First-principles data

Q: What does HSE06 ΔSCF on r²SCAN+rVV10 geometries give for an In atom (bonded to 3 C, and to O of the surface) of intact adsorbed InMe3 on hydroxylated m-ZrO₂(-111) slab with 4.5 bridge-bonded OH per nm² of surface (surface coverage 0.75 nm⁻²) (remark: its lab check passed, but had no case like this; its calibration, in a metal, may not carry over; a bond of the surface opens)?
A: The core-level In 3d5/2 binding energy (from the vacuum level of the adsorbate-free surface, calibrated to one measured line) is 448.49 eV.

Q: What does HSE06 give for substitutional arsenic on the selenium site in ordered Mg₀.₁₂₅Zn₀.₈₇₅Se in F-43m (ordered alloy, 16e site, CN = 4 (Zn), mean bond 2.47 Å)?
A: The distance from the As atom to its nearest neighbour, Zn (charge +1) is 2.40 Å, the displacement of the As atom from the lattice site (charge +1) is 0.75 Å, the distance from the As atom to its nearest neighbour, Zn (charge 0) is 2.41 Å and the displacement of the As atom from the lattice site (charge 0) is 0.08 Å.

Q: What does ωB97M-V//r²SCAN+rVV10 give for the etch step (*AsH)(*Cl)InCl2 → the surface without it + InCl3(g) (InCl3 leaving; once the site has reacted with 3 HCl) on bare InAs(110) surface (in-plane supercell area: 1.57 nm2) (remark: not checked against measurements)?
A: The reaction energy (to the separated products) is 1.88 eV and the desorption energy of the gaseous product is 1.88 eV.

Q: What does harmonic transition-state theory on RPBE//rev-vdW-DF2 give for the reaction Al(N(CH3)2)2(Me-amd)* → Al(N(CH3)2)(Me-amd)* + N(CH3)2* on Al/Cu-terminated η2-CuAl(001) (axes b < c < a) (Me-amd: N,N'-dimethylacetamidinate) (remark: the barrier may be too low, as DFT didn't follow the whole path)?
A: The log10 of the forward rate constant in s⁻¹ (200 °C) is 4.9, the log10 of the forward rate constant in s⁻¹ (300 °C) is 6.4, the log10 of the forward rate constant in s⁻¹ (400 °C) is 7.5, the log10 of the backward rate constant in s⁻¹ (300 °C, per site at unit coverages) is 4.8 and the log10 of the reaction probability per collision from the gas (300 °C) is -9.6.

Task: estimate the HSE06 result for a complex of substitutional sulfur on the carbon site and a native carbon interstitial in 4H-SiC (4H polytype, charge +1, spin 1/2, on the hexagonal site of C, about C1 symmetry, nucleus: Si with 3 C at 1.80 to 1.85 Å and 1 S at 2.19 Å, 2.31 Å from the atom with the most spin).
Answer: net spin on the atom (in its Voronoi cell) 0.043 electrons, net s spin on the atom (in its PAW sphere) 0.006 electrons, net p spin on the atom (in its PAW sphere) 0.008 electrons and net d spin on the atom (in its PAW sphere) 0.012 electrons

Task: estimate the r²SCAN ΔSCF result for an Al atom (bonded to 4 O at 1.79 to 2.08 Å; 1.9 Å from the defect's centre; 2.9 Å into the amorphous Al2O3 from the electrode's outer plane) at an O vacancy (3.7 Å into the amorphous Al2O3 from the electrode's outer plane) in a stack of amorphous Al2O3 between Mo(110) electrodes with 6.2 more O per nm² (remark: atoms' shifts narrowly missed their lab check; one small model of the interface; the stack has a lower, rebuilt form; a final state screened by an electron from the metal, up to 1 eV under the poorly screened one; the frozen core made Al's shifts 12% off in test molecules).
Answer: core-level Al 2p binding-energy shift (relative to the same atom without the defect) -0.63 eV

Task: estimate the r²SCAN result for a Zn atom (bonded to 4 O; to 3 O without the defect; 3.68 Å from the defect) at an O vacancy holding two H (charge 0; as two H on metals; the missing O was bonded to 3 In and 1 Zn; nearest metals In at 2.1 Å, In at 2.1 Å, Zn at 2.3 Å, In at 2.5 Å and Zn at 2.9 Å) in amorphous In-Ga-Zn oxide (In:Ga:Zn = 3:1:1) (remark: such values missed their lab check; a learned potential made the glass).
Answer: quadrupole coupling C_Q of ⁶⁷Zn 38.7 MHz and field-gradient asymmetry η 0.20

Task: estimate the r²SCAN result for Al on Si's site next to Ge on Si's site in α-quartz SiO2 in P3221 (net spin 1 μB at charge 0 and 0 μB at charge -1) (remark: from an extrapolated curve; such barriers missed their lab check, and real ones can be far lower).
Answer: classical capture barrier from the configuration-coordinate curves (hole capture at charge -1) 0.04 eV and Marcus capture barrier (hole capture at charge -1) 0.02 eV

Q: What does DD-r²SCAN give for Si on In's site next to a vacancy of In in CuAu-I ordered InGaAs2 in P-4m2 (an ordered alloy, in its lowest form at each charge) (remark: not checked against measurements)?
A: The relaxation volume (charge -2, Fermi level at the valence band top) is -40.0 Å³, the relaxation volume (charge -2, Fermi level at the conduction band bottom) is -71.9 Å³, the slope of the formation energy with tensile biaxial strain in the (001) plane (charge -2, Fermi level at the valence band top) is 231 meV/%, the slope of the formation energy with tensile strain under uniaxial stress along [100] of the tetragonal cell (charge -2, Fermi level at the valence band top, minimum over orientations) is 106 meV/% and the slope of the formation energy with tensile strain under uniaxial stress along [100] of the tetragonal cell (charge -2, Fermi level at the valence band top, maximum over orientations) is 121 meV/%.

Task: estimate the PBEsol on rescaled r²SCAN geometries result for a free-standing (001) nanofilm (thickness 1.88 nm) of IrSi in Pnma (24 atomic planes, Si termination top and bottom, bulk-truncated d_12(Si–Ir) = 0.89 Å, 300 K, I ∥ [100]) (remark: not checked against measurements).
Answer: ballistic conductance per width (Fermi level shifted by -0.2 eV) 4.30 G₀/nm, ballistic conductance per width (Fermi level shifted by -0.1 eV) 4.61 G₀/nm, ballistic conductance per width (Fermi level shifted by +0.1 eV) 3.29 G₀/nm and ballistic conductance per width (Fermi level shifted by +0.2 eV) 3.34 G₀/nm

Task: estimate the r²SCAN+rVV10 result for the etch step O3(g) → O (on 1 S) + O2 (near the surface, with no covalent bond to it) (O3 breaking its O-O bond) on WS₂ (monolayer) (in-plane supercell area: 1.39 nm2).
Answer: O-O distance at the transition state (a bond that the reaction breaks) 1.59 Å and lower bound on the transition state's imaginary frequency 517 cm-1

Task: estimate the RPBE + defect scattering theory result for a complex of an oxygen interstitial and a vacant yttrium site in Al₃Y in P6₃/mmc (remark: not checked against measurements).
Answer: residual resistivity in the dilute limit (averaged over directions) 61.5 μΩ cm per at.%

Q: What does r²SCAN give for an O atom (neighbours Zn at 2.04 Å (which has 5 O), Zn at 2.06 Å (4 O), In at 2.08 Å (4 O), In at 2.33 Å (6 O); 2.31 Å from the defect) at an O vacancy with one H 4.3 Å away (charge 0; as H on metal; the missing O was bonded to 2 In and 2 Zn; the metals nearest to the vacant site are Zn at 1.9 Å, In at 2.1 Å, Zn at 2.2 Å, Zn at 2.6 Å and Zn at 3.2 Å) in amorphous In-Ga-Zn oxide (In:Ga:Zn = 1:1:2) (remark: a learned potential made the glass; it may ionize in a larger cell; this form is never the stable one in HSE06)?
A: The net s spin on the atom (in its PAW sphere) is 0.004 electrons and the net p spin on the atom (in its PAW sphere) is 0.051 electrons.

Task: estimate the RPBE result for Sn solute at the (10-13)[1-210] symmetrical tilt grain boundary in hcp Ru (Γ = 1/0.67 atoms/nm²) (remark: the same calculation in r2SCAN missed its lab check).
Answer: segregation energy from a substitutional site in bulk Ru (negative if bound) (most stable site) -0.78 eV

Task: estimate the PBEsol result for Zn-Si co-doped h-BN-like GaN (16.7% Zn, 16.7% Si of cation sites), constrained to be planar (wz (0001) in-plane lattice, ε_∥ = +2%, 1 SQS, Ga₃₂Zn₈Si₈N₄₈) (remark: the same calculation in HSE06 missed its lab check).
Answer: computed band gap (counting any defect levels) 1.31 eV

Q: What does r²SCAN on HSE06 geometries give for a complex of antisite boron on the nitrogen sublattice and antisite nitrogen on the boron sublattice in h-BN (at the measured lattice, charge +1, spin 1/2, about Cs symmetry, nucleus: B with 3 N at 1.39 to 1.55 Å, 2.45 Å from the atom with the most spin)?
A: The quadrupole coupling eQVzz/h of ¹¹B is 3.38 MHz and the net spin on the atom (in its Voronoi cell) is 0.009 electrons.